Simulation summary

gaseous TiF3Cl, name: chlorotrifluorotitanium / PBE0-D3(BJ)//ωB97X-D3(BJ) / vertical ionisation energy (VIE): 12.66 eV
gaseous MnBr(CO)3, name: bromotricarbonylmanganese / PBE0-D3(BJ)//ωB97X-D3(BJ) (remark: not checked against measurements; the double hybrid and the other functionals disagree) / vertical ionisation energy (VIE): 9.14 eV
gaseous Si3H8, name: trisilane / PBE0-D3(BJ)//ωB97X-D3(BJ) / vertical ionisation energy (VIE): 9.84 eV / adiabatic ionization energy (AIE): 9.03 eV
gaseous TaBr, name: tantalum monobromide / PBE0-D3(BJ)//ωB97X-D3(BJ) (remark: not checked against measurements; includes a large, rough spin-orbit shift; a ground state's spin is unsure) / vertical ionisation energy (VIE): 7.23 eV / adiabatic ionization energy (AIE): 7.15 eV
gaseous HfCp(OMe), name: (cyclopentadienyl)(methoxo)hafnium / r2SCAN-D4//ωB97X-D3(BJ) (remark: not checked against measurements) / vertical ionisation energy (VIE): 6.37 eV / adiabatic ionization energy (AIE): 5.77 eV / VEA: 0.29 eV / EA_ad: 0.34 eV / negative-ion vertical detachment energy: 0.33 eV
gaseous BaI, name: barium monoiodide / PBE0-D3(BJ)//ωB97X-D3(BJ) (remark: not checked against measurements; the neutral has a lower form) / vertical ionisation energy (VIE): 4.96 eV / EA_ad: 1.04 eV
gaseous Ta(NtBu)(NH2)2, name: diamido(tert-butylimido)tantalum / B2GP-PLYP-D3(BJ)//ωB97X-D3(BJ) (remark: not checked against measurements) / vertical ionisation energy (VIE): 6.69 eV / adiabatic ionization energy (AIE): 6.14 eV / VEA: 0.52 eV / EA_ad: 0.60 eV / negative-ion vertical detachment energy: 0.57 eV
gaseous HfCl(OH), name: chloro(hydroxo)hafnium / r2SCAN-D4//ωB97X-D3(BJ) (remark: not checked against measurements; the spin-orbit correction may lower a closed shell slightly too much) / vertical ionisation energy (VIE): 7.54 eV / adiabatic ionization energy (AIE): 6.84 eV / VEA: 0.70 eV / EA_ad: 0.77 eV
gaseous Cu(NH2)2, name: diamidocopper / r2SCAN-D4//ωB97X-D3(BJ) (remark: not checked against measurements; the double hybrid and the other functionals disagree) / vertical ionisation energy (VIE): 8.05 eV / VEA: 0.95 eV / EA_ad: 1.29 eV / negative-ion vertical detachment energy: 2.13 eV
gaseous GaCl2(NH3), name: amminedichlorogallium / PBE0-D3(BJ)//ωB97X-D3(BJ) (remark: not checked against measurements) / vertical ionisation energy (VIE): 7.99 eV / adiabatic ionization energy (AIE): 6.67 eV / VEA: 1.34 eV / adiabatic electron affinity (AEA) with the anion as a loose complex of fragments: 2.32 eV / vertical electron detachment energy of the weakly bound anionic fragment complex: 3.81 eV
gaseous RuMeF2, name: difluoro(methyl)ruthenium / PBE0-D3(BJ)//ωB97X-D3(BJ) (remark: not checked against measurements) / vertical ionisation energy (VIE): 9.68 eV / VEA: 1.64 eV / EA_ad: 1.75 eV / negative-ion vertical detachment energy: 1.88 eV
gaseous SnF3Br, name: bromotrifluorotin / ωB97M-V//ωB97X-D3(BJ) (remark: not checked against measurements) / vertical ionisation energy (VIE): 12.21 eV / adiabatic ionization energy (AIE): 11.57 eV / VEA: 1.42 eV / EA_ad: 2.58 eV / negative-ion vertical detachment energy: 3.89 eV
gaseous CClI2, name: chlorodiiodomethyl radical / CCSD(T)//ωB97X-D3(BJ) (remark: not checked against measurements) / vertical ionisation energy (VIE): 7.68 eV / VEA: 1.16 eV / EA_ad: 2.36 eV / negative-ion vertical detachment energy: 3.12 eV
gaseous Ru(CO)4(PH3), name: tetracarbonyl(phosphine)ruthenium / PBE0-D3(BJ)//ωB97X-D3(BJ) (remark: not checked against measurements) / vertical ionisation energy (VIE): 7.95 eV / adiabatic ionization energy (AIE): 7.06 eV
gaseous WF2(NH2), name: amidodifluorotungsten / PBE0-D3(BJ)//ωB97X-D3(BJ) (remark: not checked against measurements; a ground state's spin is unsure) / vertical ionisation energy (VIE): 7.73 eV / adiabatic ionization energy (AIE): 7.64 eV / VEA: 0.54 eV / EA_ad: 0.76 eV
gaseous SiH2(OEt)2, name: diethoxysilane / B2GP-PLYP-D3(BJ)//ωB97X-D3(BJ) (remark: not checked against measurements) / vertical ionisation energy (VIE): 10.59 eV / adiabatic ionization energy (AIE): 9.76 eV
gaseous TeCl, name: tellurium monochloride / r2SCAN-D4//ωB97X-D3(BJ) (remark: not checked against measurements) / vertical ionisation energy (VIE): 8.81 eV / adiabatic ionization energy (AIE): 8.78 eV / VEA: 2.10 eV / negative-ion vertical detachment energy: 2.28 eV
gaseous WCl2Br, name: bromodichlorotungsten / ωB97M-V//ωB97X-D3(BJ) (remark: not checked against measurements) / vertical ionisation energy (VIE): 8.44 eV / VEA: 1.53 eV / EA_ad: 1.94 eV / negative-ion vertical detachment energy: 2.63 eV
gaseous Ir(acac)(C4H6), name: (acetylacetonato)(butadiene)iridium / ωB97M-V//ωB97X-D3(BJ) (remark: not checked against measurements) / vertical ionisation energy (VIE): 7.15 eV / adiabatic ionization energy (AIE): 6.94 eV / EA_ad: 0.12 eV / negative-ion vertical detachment energy: 0.36 eV
gaseous HfH(NMe2)3, name: tris(dimethylamido)hydridohafnium / PBE0-D3(BJ)//ωB97X-D3(BJ) (remark: not checked against measurements) / vertical ionisation energy (VIE): 7.62 eV / adiabatic ionization energy (AIE): 7.12 eV
gaseous GeCl3(NC4H8), name: trichloro(pyrrolidino)germane / B2GP-PLYP-D3(BJ)//ωB97X-D3(BJ) (remark: not checked against measurements) / vertical ionisation energy (VIE): 9.08 eV / adiabatic ionization energy (AIE): 8.19 eV / EA_ad: 1.33 eV / negative-ion vertical detachment energy: 3.05 eV
gaseous CoCl2(SMe2), name: dichloro(dimethyl sulfide)cobalt / PBE0-D3(BJ)//ωB97X-D3(BJ) (remark: not checked against measurements) / vertical ionisation energy (VIE): 8.97 eV / VEA: 1.53 eV / EA_ad: 1.64 eV / negative-ion vertical detachment energy: 1.78 eV
gaseous Sn(NHMe)4, name: tetrakis(methylamido)tin / PBE0-D3(BJ)//ωB97X-D3(BJ) (remark: not checked against measurements) / vertical ionisation energy (VIE): 7.71 eV / adiabatic ionization energy (AIE): 7.37 eV / EA_ad: 0.18 eV / negative-ion vertical detachment energy: 1.44 eV
gaseous CFBrI2, name: bromofluorodiiodomethane / CCSD(T)//ωB97X-D3(BJ) / vertical ionisation energy (VIE): 9.46 eV
gaseous MoOBr3, name: tribromooxomolybdenum / r2SCAN-D4//ωB97X-D3(BJ) (remark: not checked against measurements) / vertical ionisation energy (VIE): 8.29 eV / adiabatic ionization energy (AIE): 8.11 eV / VEA: 2.45 eV / EA_ad: 2.92 eV / negative-ion vertical detachment energy: 3.18 eV
gaseous iPr-amd, name: the neutral radical of the N,N'-diisopropylacetamidinato ligand / PBE0-D3(BJ)//ωB97X-D3(BJ) (remark: not checked against measurements) / vertical ionisation energy (VIE): 8.64 eV / adiabatic ionization energy (AIE) including structural rearrangement of the cation: 5.58 eV / VEA: 1.62 eV / negative-ion vertical detachment energy: 1.90 eV
gaseous GaMe2(OtBu), name: (tert-butoxo)dimethylgallium / PBE0-D3(BJ)//ωB97X-D3(BJ) (remark: not checked against measurements) / vertical ionisation energy (VIE): 9.00 eV / adiabatic ionization energy (AIE): 8.31 eV
gaseous SiMe2(OiPr), name: isopropoxodimethylsilicon / r2SCAN-D4//ωB97X-D3(BJ) (remark: not checked against measurements) / vertical ionisation energy (VIE): 7.09 eV / adiabatic ionization energy (AIE): 5.91 eV / VEA: 0.20 eV / EA_ad: 0.82 eV / negative-ion vertical detachment energy: 1.44 eV
gaseous HCHO, name: formaldehyde / ωB97M-V//ωB97X-D3(BJ) / vertical ionisation energy (VIE): 10.84 eV / adiabatic ionization energy (AIE): 10.75 eV
gaseous Sb(OEt), name: ethoxoantimony / ωB97M-V//ωB97X-D3(BJ) (remark: not checked against measurements) / vertical ionisation energy (VIE): 7.75 eV / adiabatic ionization energy (AIE): 7.55 eV / VEA: 1.05 eV / EA_ad: 1.18 eV / negative-ion vertical detachment energy: 1.24 eV
gaseous GaMe2(PH3), name: dimethyl(phosphine)gallium / r2SCAN-D4//ωB97X-D3(BJ) (remark: not checked against measurements) / vertical ionisation energy (VIE): 6.20 eV / adiabatic ionization energy (AIE): 5.34 eV / VEA: 0.25 eV / EA_ad: 0.68 eV / negative-ion vertical detachment energy: 1.19 eV
gaseous W(CO)4, name: tetracarbonyltungsten / B2GP-PLYP-D3(BJ)//ωB97X-D3(BJ) (remark: not checked against measurements) / vertical ionisation energy (VIE): 8.40 eV / adiabatic ionization energy (AIE): 8.31 eV / VEA: 1.79 eV / EA_ad: 1.98 eV / negative-ion vertical detachment energy: 2.04 eV